Calculated properties

Task: estimate the RPBE result for the (001) surface of MnP-type NiSi (Pnma) (5.6 Å film).
Answer: DOS within ~0.2 eV of EF 0.640 states/eV per atom

Task: estimate the DFT-r2SCAN result for the (100) surface of Ba3LaAs2 (Immm) (4.7 Å film).
Answer: DOS within ~0.2 eV of EF 1.506 states/eV per atom

Q: What does optB88-vdW give for the (11-20) surface of AgIn (P3m1) (9.8 Å film)?
A: The DOS within ~0.2 eV of EF is 0.323 states/eV per atom.

Q: What does optB86b-vdW give for orthorhombic PtPdGeSi (Pmn2_1)?
A: The DOS within ~0.2 eV of EF is 0.262 states/eV per atom.

Task: estimate the RPBE result for tetragonal AgNiIn(100) surface (I4mm) (6.3 Å thick layer).
Answer: DOS within ~0.2 eV of EF 0.693 states/eV per atom

Task: estimate the rev-vdW-DF2 result for a sheet of Hf2S2SeTe (Pm) (1 layer) (remark: doubtful).
Answer: DOS within ~0.2 eV of EF 0.092 states/eV per atom

Q: What does PBE+D4 give for a sheet of In2Al2Se3Te3 (Pm) (2 layers)?
A: The DOS within ~0.2 eV of EF is 0.094 states/eV per atom.

Q: What does DFT (LDA) give for rock-salt TaC (Fm-3m)?
A: The DOS within ~0.2 eV of EF is 0.312 states/eV per atom and the mean Fermi velocity ⟨vF⟩ is 9.681 10⁵ m/s.